4H-SiC:O (P63mc, 1.56% of Si sites, [O] = 7.6×10²⁰ cm⁻³), periodic array of neutral dopants, hexagonal site beside 4 C, at the undoped r2SCAN lattice, site symmetry m, no SOC
functional: TASK on r2SCAN geometries
remark: not checked against measurements; another form is close in energy, and other methods may prefer it; one dopant per cell can't show mixed charge states
number of delocalized host-band carriers per dopant atom: 0.00

adsorbed Si2Cl6 → adsorbed SiCl2SiCl3 + adsorbed Cl on Ni/Si-terminated NiSi(111) bearing 0.6 iPr-dad ligands per nm², 1.54 nm² cell, iPr-dad: 1,4-diisopropyl-1,4-diazabutadiene
functional: RPBE//rev-vdW-DF2
remark: the reactant is unbound in this method, so this means little
forward barrier E_a,fwd, referenced to the adsorbed reactant: 1.04 eV

I/Al3Ta(110) (adatom, Al-terminated surface, preadsorbed C at 9.3 nm⁻²), A = 1.4 nm²
functional: r2SCAN+rVV10//rev-vdW-DF2
remark: the same calculation in rev-vdW-DF2 missed its lab check on clean surfaces; the surface itself rearranges; the layer has a lower arrangement that the search missed; the search may have missed a lower arrangement of the layer; may include a further rebuilding of the surface
chemisorption or physisorption energy (negative if bound): -3.91 eV

adsorbate-free Co(0001), reaction WCl4* → WCl3* + Cl* (further dissociation; following WCl5 → WCl4* + Cl*; the grafted W is bonded to four Co of the surface), surface supercell of 0.84 nm²
functional: r2SCAN+rVV10
remark: not checked against measurements
reaction energy: -0.10 eV
reaction energy into the product at the optimal site identified: -0.21 eV

the reaction Ru(dmbd)* → Ru(CH3C(CH)C(CH2)CH3)* + H* on Ru/Si-terminated CsCl-type RuSi(110) precovered with 14.4 Si per nm², 0.97 nm² cell, dmbd: 2,3-dimethylbutadiene
functional: harmonic transition-state theory on rev-vdW-DF2
remark: this method missed its lab check on clean surfaces' barriers; the surface itself rearranges; an adsorbed state may be short-lived; the barrier may be too high, as the path starts above the reactants' lowest state; the layer rearranges into a higher form than its reference, and a lower one may exist; the barrier may be too low, as DFT didn't follow the whole path
log10 of the reverse rate constant in s⁻¹ at 300 °C, per site at unit coverages: 0.4

H-passivated Ge(111) (one H per top Ge atom) in which 7.2 H/nm² have been swapped for Br, reaction H(surface) + HBr(g) → Br(surface) + H2(g), cell area 1.25 nm²
functional: HSE06//r2SCAN+rVV10
remark: r2SCAN+rVV10 missed its lab check on metals
average reaction energy from zero to this coverage: -0.54 eV
mean ΔE_rxn from 4.8 nm⁻² up to this coverage: -0.39 eV

water attack facilitated by H3PO4(aq) on the SiN_x model cluster Si(NHSiH3)3-NH2 with rupture of the Si–N bond, 3 additional explicit H₂O, etchant at 1 mol L⁻¹, alternative pathway (associative) rather than the lowest found
functional: PBE0-D3(BJ)/SMD//B3LYP-D4
remark: this method missed its lab check; ωB97M-V's Si-N barriers are far below those from measured etch rates
maximum Gibbs energy rise from the reactants or any minimum to a later transition state at 25 °C: 45.2 kJ mol⁻¹

aminated m-HfO2(001) (3.8 μ-NH2/nm², 3.8 μ-OH/nm²) + 5.7 adsorbed HF/nm², removal of one surface atom as H2O(g), cell area 1.05 nm²
functional: RPBE//r2SCAN+rVV10
remark: not checked against measurements; a rebuilt layer, which a real surface needn't reach; an upper bound; the starting surface has a lower form
energy required for removal at the least strongly held site found, any ligands being taken from the surface: 0.89 eV

Si dangling bond (backed by three C) with added SH near the interface of Al2O3 on 4H-SiC(0001), interface 1 (Al2O3 on the silicon face, (0001), of 4H-SiC), 0.9 Å into the 4H-SiC
functional: r2SCAN
remark: one site in one model; a lower structure may be missing; the passivant also bonds to other atoms; the passivant doesn't stay bonded at the defect; the defect moves or rebonds away from this site; a nearby site is lower; a lower state of another sort isn't counted; its depth differs with its charge; the same calculation in HSE06 missed its lab check
+2/0 CTL referenced to the 4H-SiC VBM: 0.17 eV

COOH adsorbed on Ru(0001) precovered with 1.3 dmbd per nm², 1.59 nm² cell, dmbd: 2,3-dimethylbutadiene
functional: optB88-vdW//rev-vdW-DF2
remark: the same calculation in rev-vdW-DF2 missed its lab check on clean surfaces
energy of formation from H2O(g), CH4(g) and H2(g): 0.74 eV

gaseous LaCl2(NiPr2), name: dichloro(diisopropylamido)lanthanum
functional: ωB97M-V//ωB97X-D3(BJ)
cation relaxation energy (E_relaxed − E_neutral geometry): -0.60 eV
E(anion//anion) − E(anion//neutral): -0.41 eV

bare β-Ga2O3(010), C atom (bonded to H, N and C; one of 2 alike) of intact adsorbed pyridine, coverage 0.73 per nm²
functional: HSE06 ΔSCF on r2SCAN+rVV10 geometries
remark: its lab check passed, but had no case like this; the surface is metastable, as it has a lower form
E_B(C 1s) (adsorbate-free surface E_vac = 0, calibrated to one experimental line): 292.27 eV

sphalerite-type cadmium telluride, chlorine in an interstitial position, each chemical potential set to the energy per atom of the pure element
functional: rev-vdW-DF2 with HSE06 band edges
remark: a lower state may be missing; not checked against measurements
formation energy for E_F in the middle of the band gap: 0.09 eV
ground-state defect charge for E_F − E_V = E_g/2: -1 e

wurtzite AlN in P63mc, Hf on Al's site next to Zn on Al's site, charge -1, spin 1/2, about Cs symmetry, nucleus: Hf with 5 N at 2.04 to 2.90 Å, part of the defect and with the most spin
functional: r2SCAN on HSE06 geometries
spin-up minus spin-down electron count in the atom's Voronoi cell: 0.313 electrons

cubic boron phosphide (BP) in F-43m, cubic, Sb_B at the (111) CTB, rotational twin, defect charge q = 0
functional: r2SCAN (VASP)
V_rel (far from the fault): 21.0 Å³

ordered Hf0.5Zr0.5O2 in Pc, monoclinic, pair made of a vacancy on the oxygen sublattice and lanthanum substituting for zirconium, O position, neighbour shell 1 Hf + 2 Zr averaging 2.11 Å, spin moment 1 μB at q = +2, 0 μB at q = +1
functional: r2SCAN
remark: one charge would lose its carrier to a band; such values missed their lab check
effective harmonic phonon energy of the q = +2 potential energy curve in the +2/+1 configuration coordinate diagram: 24 meV
lattice relaxation energy in charge state +1, starting from the relaxed structure of charge state +2: 1.05 eV
Huang-Rhys parameter for charge state +1, from the relaxed geometry of charge state +2: 29
effective harmonic phonon energy of the q = +1 potential energy curve in the +2/+1 configuration coordinate diagram: 30 meV
0 K emission peak width (FWHM) for capture of a CBM electron by the +2 charge state: 0.55 eV

rutile stannic oxide in P4_2/mnm, tetragonal, mercury substituting for tin, net spin moment: 1 μB for charge -1, 0 μB for charge -2
functional: HSE06
remark: such barriers missed their lab check, and real ones can be far lower
height of the crossing point above the initial-state minimum in the configuration coordinate diagram, electron capture at q = -1: 0.01 eV
electron capture barrier from Marcus theory (initial charge state -1): 0.00 eV
E_b (Marcus), hole capture, q = -2: 0.57 eV

hydroxyl-covered α-Al2O3(1-102) bearing 4.1 bridging and 4.1 terminal OH per nm², surface O atom (bonded to 2 H and Al; accepting an H bond from O, donating an H bond to O; 0.1 Å above the adsorbate-free surface's top heavy atom) beside reacted HCl (split into Cl (on Al) and H (on O)), areal coverage of 0.82 per square nanometer
functional: HSE06 ΔSCF on r2SCAN+rVV10 geometries
remark: its lab check passed, but had no case like this; other products may be lower
E_B(O 1s) (adsorbate-free surface E_vac = 0, calibrated to one experimental line): 538.98 eV
O 1s binding energy shift relative to the substrate peak: 3.22 eV

B(CH2)(CH3)2 + OH abstraction channel of the gas-phase O + B(CH3)3 reaction
functional: ωB97X-D3(BJ)
length of the newly formed O–H bond in the second product: 0.98 Å
Mayer bond order of the new O-H bond in the second product: 0.99
charge on the oxygen centre in the second product by Hirshfeld partitioning: -0.17 e

amorphous SiO2 slab bearing 4.1 OH per square nanometer of surface, band of the symmetric Mo-Cl stretch of Cl bonded to Mo (one mode per cell) at the reacting site after the step O-H* + O-MoOCl3* → (O)2MoOCl2* + HCl (earlier: MoOCl4 binds at O-H and loses Cl as HCl), simulation cell of 1.5 nm²
functional: rev-vdW-DF2
remark: one small patch, and a learned potential made the glass; the product may have lower forms
d_avg of the bonds involved in the stretching mode: 2.313 Å

amorphous gallium-zinc oxide (5:1 Ga:Zn), Zn atom (neighbours O at 1.93, 1.97, 2.03 and 2.05 Å; nearest metal Ga at 3.04 Å), defect-free quenched configuration #4
functional: r2SCAN
remark: not checked against measurements; a learned potential made the glass
initial-state Zn 1s core-level shift (CLS) from the mean Zn binding energy in the defect-free film: -0.33 eV

the aqueous cleavage of the Al-O bond of AlCl2(H2O)-OAl(OH)2(H2O) (a cluster model of Al2O3) by HF with H3O⁺, 3 further explicit waters, etchant at 1 mol/L, its parts already together, a path on which the metal first binds the new group
functional: ωB97M-V/C-PCM//B3LYP-D4
remark: this method missed its lab check; the metal has fewer neighbors than in many solids, so may react far more easily than its film; the metal may hold too few waters; ωB97M-V's barriers on metals are below measured ones; forms with a further bridge, which can be much lower, were left out
maximum Gibbs energy rise from the reactants or any minimum to a later transition state at 25 °C: 49.3 kJ mol⁻¹
decadic logarithm of the Eyring–Polanyi rate per bond in s⁻¹ at 25 °C with the pre-formed etchant complex at 1 mol dm⁻³: 4.2

one additional F atom incorporated in an amorphous Hf41Si11N48 matrix, in one cell, at the most stable site, with nearby atoms Hf 2.10, Hf 2.15, N 2.67 Å away
functional: r2SCAN
remark: a learned potential made the glass
F net atomic charge (Bader partitioning): -0.81 e
approximate partial volume of F: 0.5 Å³
largest single-atom displacement in the host matrix (species: Hf): 0.46 Å

N2H4(ads) → 2 NH2(ads) on Ir(111) with 7.8 preadsorbed F atoms per nm², A = 1.03 nm²
functional: harmonic transition-state theory on rev-vdW-DF2
remark: this method missed its lab check on clean surfaces' barriers
base-10 logarithm of the forward reaction rate constant in s⁻¹ at 200 °C: 6.8
base-10 logarithm of the forward reaction rate constant in s⁻¹ at 300 °C: 8.0
base-10 logarithm of the forward reaction rate constant in s⁻¹ at 400 °C: 9.0
log10 of the reverse rate constant in s⁻¹ at 300 °C, per site at unit coverages: 6.6

BH3 adsorbed on the Mo(110) surface precovered with 6.2 × 10^14 I atoms/cm², A = 1.12 nm²
functional: optB88-vdW//rev-vdW-DF2
remark: the same calculation in rev-vdW-DF2 missed its lab check on clean surfaces
chemisorption or physisorption energy (negative if bound): -1.84 eV
adsorption energy difference from the bare surface (positive if weaker): 0.97 eV

H at an interstitial site in amorphous In-Sn oxide (In:Sn = 9:1 at. ratio), simulation cell of 153 atoms, sample ID 3
functional: HISS
remark: a learned potential made the glass; the activation energy is too high, to judge by measurements on In-Ga-Zn oxides
long-range E_m from the lowest-energy site in the +1 charge state: 1.34 eV

a-InGaZnO4 slab with a surface OH concentration of 6.9 per nm², reaction O-H* + SiCl4 → O-SiCl3* + HCl (first ligand exchange), simulation cell of area 1.16 nm²
functional: RPBE//r2SCAN+rVV10
remark: r2SCAN+rVV10 missed its lab check on barriers; a higher saddle may lie on the way; one patch of a glass that a learned potential made
activation energy, taken as the largest minimum-to-saddle rise: -0.55 eV
barrier of the reverse reaction (largest minimum-to-saddle energy rise): 0.59 eV

gas-phase dissociative ionization e⁻ + SePhCl → SeCl⁺ + Ph + 2 e⁻
functional: r2SCAN-D4//ωB97X-D3(BJ)
remark: not checked against measurements
thermodynamic energy threshold E_thr at 0 K: 12.15 eV

NbAl3 in I4/mmm, Cl trapped at a vacancy of Nb, Cl next to 8 Al, including the vacancy's formation, Cl taken from Cl2 gas, removed Nb referred to the pure element
functional: RPBE on rescaled r2SCAN geometries
remark: not checked against measurements
solution energy without ZPE correction: 3.09 eV
energy of solution corrected for zero-point vibrations using r2SCAN frequencies: 3.11 eV

reactant complex of the gas-phase protolysis Ir(hfac)(CO)2 + HCOOH → Ir(HCOO)(CO)2 + Hhfac, singlet; Hhfac: hexafluoroacetylacetone (enol), hfac: hexafluoroacetylacetonate
functional: ωB97X-D3(BJ)
r_Ir–O (bond cleaved in the reaction): 2.07 Å
Mayer bond order of the reaction's scissile Ir–O bond: 0.42
r_H–O (bond cleaved in the reaction): 1.02 Å
Mayer bond order of the reaction's scissile H–O bond: 0.85
Ir–O separation for the bond created by the reaction: 2.10 Å
Mayer bond order of the Ir–O bond formed in the reaction: 0.35

As on Ga's site near the interface of Al2O3 on In0.5Ga0.5As(110), 9.1 Å into the In0.5Ga0.5As from interface 2, the lower (110) face of In0.5Ga0.5As against Al2O3, at a site bonded to 4 As
functional: HISS
remark: one site in one model; the same calculation in HSE06 missed its lab check
U_eff = E(q+1) + E(q−1) − 2E(q) at q = +1: 0.38 eV

amorphous HfO2 on an amorphous SiO2 substrate, O atom (bonded to 1 H at 0.96 Å and 3 Hf at 2.21 to 2.62 Å; bonded to the added H; 1.7 Å into the amorphous HfO2 from the interface) at an O vacancy with added H (charge +3; 0.9 Å into the amorphous HfO2 from the interface) in a stack
functional: HSE06
remark: one small model of the interface; includes a wider rearrangement of the stack; atoms move off their sites; the passivant doesn't stay bonded at the defect
IAO-derived net atomic charge q(O) in the ground state: -0.82 e